compound & space group & system & theory & result & observed \\
\hline
orthorhombic MoRhSi & Pnma, #62 & treated as non-magnetic & DFT (r2SCAN) & density 9.05 g/cm³; cohesive energy 5.81 eV/atom; states at Fermi level 0.65 per eV per atom & - \\
monoclinic CsHfTaO$_5$ & C2/m, #12 & - & DFT (r2SCAN) & density 7.13 g/cm³; energy above competing phases 19 meV/atom; cohesive energy 6.83 eV/atom & - \\
NiMnS2 & R3m & - & r²SCAN+rVV10 & density 4.04 g/cm³; cohesive energy 4.34 eV/atom; states at Fermi level 0.427 per eV per atom & - \\
monoclinic SrBe$_2$(BO$_3$)(PO$_4$) & Pc, #7 & - & DFT (r2SCAN) & density 3.49 g/cm³; energy above competing phases 38 meV/atom; cohesive energy 6.14 eV/atom & - \\
orthorhombic CrVO$_5$ & Pmn2$_1$, #31 & - & r²SCAN+rVV10 & density 3.48 g/cm³; cohesive energy 5.47 eV/atom & - \\
M-type LuTaO4 & C2/c & - & DFT-PBE & density 9.54 g/cm³; energy above competing phases 9 meV/atom; cohesive energy 7.34 eV/atom & LuTaO4 (phase not stated): density 9.75 g/cm³ \\
Li2PtI6 & R-3 & - & r²SCAN+rVV10 & density 5.65 g/cm³; energy above competing phases -24 meV/atom; cohesive energy 2.73 eV/atom & - \\
tetragonal YNi$_4$P$_2$ & P4$_2$/mnm, #136 & - & DFT (r2SCAN) & density 7.19 g/cm³; cohesive energy 5.07 eV/atom; states at Fermi level 0.72 per eV per atom & - \\
tetragonal TiVO$_4$ & I4$_1$md, #109 & - & r²SCAN+U & density 4.45 g/cm³; energy above competing phases 17 meV/atom & - \\
orthorhombic CaCo$_2$BeB$_2$ & Cmmm, #65 & - & DFT (r2SCAN) & density 4.99 g/cm³; cohesive energy 4.71 eV/atom; states at Fermi level 0.27 per eV per atom & - \\
tetragonal La$_2$FeWN$_5$ & P4/mmm, #123 & - & DFT (r2SCAN) & density 8.24 g/cm³; energy above competing phases 29 meV/atom; cohesive energy 6.00 eV/atom & - \\
orthorhombic NaCdVO$_4$ & Cmcm, #63 & - & DFT (r2SCAN) & density 4.44 g/cm³; energy above competing phases -47 meV/atom; cohesive energy 4.80 eV/atom & - \\
hexagonal Ba$_2$ZnGa$_3$ & P6/mmm, #191 & - & DFT (r2SCAN) & density 5.28 g/cm³; energy above competing phases 31 meV/atom; cohesive energy 2.81 eV/atom; states at Fermi level 0.81 per eV per atom & - \\
β-ruthenium tetraphosphide & - & - & r²SCAN+rVV10 & density 4.82 g/cm³; energy above competing phases -47 meV/atom; cohesive energy 4.71 eV/atom & density 4.84 g/cm³ (h (triclinic), 298 K, X-ray density) \\
monoclinic NaNiO$_2$ (sodium nickel oxide) & P2$_1$/c, #14 & - & r²SCAN+U & density 4.80 g/cm³ & NaNiO2 (monoclinic low-temperature form, C2/m): density 4.72 g/cm³ \\
monoclinic TiTa$_2$O$_6$ & C2/m, #12 & - & r²SCAN+U & density 8.10 g/cm³; energy above competing phases 35 meV/atom & - \\
hexagonal TlNiCl$_3$ & P6$_3$/mmc, #194 & - & r²SCAN+U & density 5.08 g/cm³ & - \\
CaHgO2 & R-3m & - & DFT (r2SCAN) & density 6.57 g/cm³; energy above competing phases -111 meV/atom & - \\
Rh4Ga & I4/m & - & DFT-PBE & density 11.33 g/cm³; energy above competing phases 17 meV/atom; cohesive energy 5.35 eV/atom; states at Fermi level 1.25 per eV per atom & - \\
tetragonal NaAl$_3$Sb$_2$Se$_2$ & P$\bar{4}$m2, #115 & - & r²SCAN+rVV10 & density 3.73 g/cm³; energy above competing phases 79 meV/atom; cohesive energy 3.57 eV/atom & - \\
orthorhombic Y$_2$MnCo$_2$ & Immm, #71 & - & DFT (r2SCAN) & density 6.18 g/cm³; cohesive energy 4.27 eV/atom; states at Fermi level 0.50 per eV per atom & - \\
hexagonal CaCu$_2$ & P6/mmm, #191 & - & DFT (r2SCAN) & density 4.79 g/cm³; energy above competing phases 41 meV/atom; cohesive energy 3.36 eV/atom; states at Fermi level 0.39 per eV per atom & - \\
vacancy-ordered double perovskite Cs$_2$RuBr$_6$ & - & - & r²SCAN+rVV10 & density 4.76 g/cm³; energy above competing phases -60 meV/atom; cohesive energy 3.12 eV/atom & - \\
orthorhombic ScZrGe$_2$ & Amm2, #38 & - & DFT (r2SCAN) & density 6.18 g/cm³; energy above competing phases 3 meV/atom; cohesive energy 5.25 eV/atom; states at Fermi level 0.35 per eV per atom & - \\